Calculated properties

DFT-HSE06 run on monoclinic HfO₂ [P2₁/c, no. 14], yttrium-carbon pair (YHf–CO), charge +2, spin 1/2, on the O site with 3 Hf at a mean 2.08 Å, about C1 symmetry, nucleus: Hf with 6 O at 2.03 to 2.28 Å and 1 C at 2.52 Å, 2.52 Å from the atom with the most spin (remark: the isotropic part lacks core polarization) finished: principal component of A(¹⁷⁷Hf) with the smallest absolute value = 55.6 MHz, ¹⁷⁷Hf principal hyperfine coupling constant (middle by magnitude) = 55.6 MHz, largest-magnitude principal value of the ¹⁷⁷Hf hyperfine tensor = 75.3 MHz
r2SCAN + transition-state theory run on H interstitial in amorphous In-Ga-Zn-O (In:Ga:Zn = 3:1:2), 168-atom supercell, sample 3 (remark: a learned potential made the glass; the activation energy is too high, to judge by measurements; corrected for the glass's own relaxation) finished: lg(D / cm² s⁻¹) at 100 °C for q = +1 = -16.8, lg(D / cm² s⁻¹) at 200 °C for q = +1 = -13.8, lg(D / cm² s⁻¹) at 300 °C for q = +1 = -11.8, lg(D / cm² s⁻¹) at 400 °C for q = +1 = -10.4
HSE06-D3(BJ) run on (101)-oriented alpha-cristobalite SiO₂ with 4.9 Q3 Si-OH surface sites per nm², band of the bend of OH bonded to Si (mixed with the motion of the slab's own bonds; the lower in wavenumber of 2 such; one mode per cell) at the reacting site after the step O-HfBr3* + NH3 → O-HfBr2(NH2)* + HBr (earlier: HfBr4 binds at O-H and loses Br as HBr), 1.6 nm² supercell (remark: such values missed their lab check in r2SCAN+rVV10; the product may have lower forms; less sure, as it couples to atoms that were held) finished: harmonic vibrational frequency = 872 cm⁻¹
binary-encounter-Bethe (BEB) theory on G0W0 levels//ωB97X-D3(BJ) run on gaseous InCl(OH), name: chloro(hydroxo)indium (remark: not checked against measurements) finished: electron impact energy at maximum σ_ion = 78 eV
DFT-HSE06 run on diamond cubic Si [Fd-3m], Au on Si's site next to Sn on Si's site, charge 0, spin 1/2, about Cs symmetry, nucleus: Si with 4 Si at 2.36 Å, 3.82 Å from the atom with the most spin, mean of 2 alike finished: spin-up minus spin-down electron count in the atom's Voronoi cell = 0.032 electrons, atomic s spin population ρ_s (PAW sphere) = 0.003 electrons, p-orbital spin population in the atom's PAW sphere = 0.013 electrons, atomic d spin population ρ_d (PAW sphere) = 0.001 electrons
DFT-r2SCAN run on fcc Ir Σ9 (114)[1-10] symmetrical tilt grain boundary with Ru impurity, solute swapped for an Ir atom 1.7 Å from the plane of the boundary, one per 1.25 nm² of boundary area (remark: this method missed its lab check) finished: impurity segregation energy with respect to the substitutional position in bulk Ir (negative = attractive) = 0.01 eV
optB88-vdW on rev-vdW-DF2 geometries run on adsorbate-free rutile-type SnO₂(110), ordered monolayer of the carboxylic acid C8H8O2 (R-COOH → RCOO* + H*, R = benzyl, H* on a surface anion), 2.33 molecules/nm², 1 per cell (remark: this kind of calculation missed its lab check; sensitive to the slab's thickness; such changes were mostly too negative) finished: work function shift relative to the uncoated surface, from the vacuum potential step in the absence of band bending = -2.20 eV
HSE06 (partly with r2SCAN force constants) + T-matrix run on AlN, calcium-for-aluminum substitution (CaAl), net charge -1 e (remark: not checked against measurements; the defect's scattering is probably a little low; a charged defect's resonance can depend on the cell's size) finished: frequency of the lowest phonon-scattering resonance, sharp or broad, determined from scattering phase shifts = 4.7 THz
HSE06 (relaxed in HSE06) run on F-doped amorphous Ga-Zn-O (one F_O, Ga:Zn = 1:2), site-averaged, E_F at the CBM, relative to ½F₂ and ½O₂ (remark: a learned potential made the glass; not checked against measurements) finished: energy required to form the defect in charge state +1 = -0.45 eV
HISS + transition-state theory with a kT/h prefactor run on dangling-bond center P2O≡In• near the interface between Al₂O₃ and an In-terminated InP(001) substrate, 0.4 Å into the InP from interface 2, the lower cation-terminated (001) face of InP against Al2O3, total charge 0, reaction: In-H → H in one of that atom's back bonds (remark: one path at one site in one model; the bonds that change differ from those named; the products have a lower arrangement; not checked against measurements) finished: log10 of the reverse-reaction rate per second with zero-point vibrational energy correction, 125 °C = 3.3, log10 of the reverse-reaction rate per second with zero-point vibrational energy correction, 400 °C = 7.5
DFT-r2SCAN run on amorphous mixed oxide of indium, gallium and zinc in the atomic proportions 4:1:1, In atom (bonded to 6 O; 2.65 Å from the defect) at interstitial H (charge -1; as a hydroxyl; nearest metals Zn at 2.4 Å, In at 2.7 Å, In at 3.1 Å, Ga at 3.1 Å and Ga at 3.2 Å) (remark: not checked against measurements; a learned potential made the glass; it may ionize in a larger cell; metals trap two of the electrons, and in HSE06 such forms are almost never as stable as charge +1; includes a lasting rearrangement of the glass; without the cell's charged background, about 0.2 eV higher per unit of positive charge; with the core hole its sign may differ) finished: initial-state ΔBE(In 1s) vs. the In mean in the defect-free film = -0.26 eV, In 1s binding energy shift in the initial-state approximation, relative to the same atom without the defect = 0.33 eV
PBEsol on HSE06 geometries run on monoclinic ZrO₂, iridium-for-zirconium substitution (IrZr), charge +1, spin 1, about C1 symmetry, nucleus: Zr with 7 O at 2.04 to 2.27 Å, 3.21 Å from the atom with the most spin (remark: hardly checked against measurements for such a metal; the ground state is unsure; the isotropic part lacks core polarization) finished: ⁹¹Zr anisotropic hyperfine coupling constant b (A∥ = a + 2b) = -1.71 MHz
harmonic transition-state theory on r2SCAN+rVV10//rev-vdW-DF2 run on reaction CH3* → CH2* + H* on Si-terminated TaSi2(10-12) precovered with 7.9 CH3 per nm², 1.53 nm² surface supercell (remark: the same calculation in rev-vdW-DF2 missed its lab check on clean surfaces' barriers; the surface itself rearranges; the layer rearranges into a higher form than its reference, and a lower one may exist; the layer has a lower arrangement that the search missed) finished: log10 of the forward rate coefficient in s⁻¹ at 200 °C = 6.8, log10 of the forward rate coefficient in s⁻¹ at 300 °C = 7.7, log10 of the forward rate coefficient in s⁻¹ at 400 °C = 8.4
harmonic transition-state theory on rev-vdW-DF2 run on the reaction Ti(CH2)* → Ti* + CH2* on Si/Ti-terminated C54-TiSi2(131) (axes a < b < c) (remark: this method missed its lab check on barriers) finished: log10 of the forward rate coefficient in s⁻¹ at 200 °C = 8.9, log10 of the forward rate coefficient in s⁻¹ at 300 °C = 9.6, log10 of the forward rate coefficient in s⁻¹ at 400 °C = 10.2, lg(k_rev/s⁻¹) at 300 °C, site-normalised, unit coverages = 8.8
TASK on r2SCAN+rVV10 geometries run on a shorted capacitor of polar (Pca21) Hf0.5Zr0.5O2 (001) between O-ended RuO2(100) electrodes, 8 cation planes thick, ordered alloy, rutile RuO2 strained to fit the film, abrupt single-domain model, polarization counted from cubic fluorite, with 1/2 O added and 1/2 H added for each outermost cation at its top interface (remark: not checked against measurements; sensitive to spin; such voltages were far off in lab checks, mostly with the wrong sign) finished: V_bi at D = 0 (top electron barrier minus bottom) = 1.28 V
RPBE run on 2H-WSe₂, phosphorus-molybdenum pair (PSe–MoW), 2H polytype, at the measured lattice, charge 0, Cs symmetry, local vibrational mode: the 3rd highest of 3, mainly a stretch of W-P finished: harmonic frequency = 342 cm⁻¹